DFT results

* Cs2HfI4Br2 [Imm2], (110) surface: band alignment in G0W0 (on r2SCAN's bands) (remark: about 0.4 eV less on a face of like energy) G0W0 driving force for photocatalytic hydrogen evolution at pH 7 1.23 eV, lesser of the water reduction and oxidation margins at pH 7 from G_0W_0 band edges of the most stable face 1.23 eV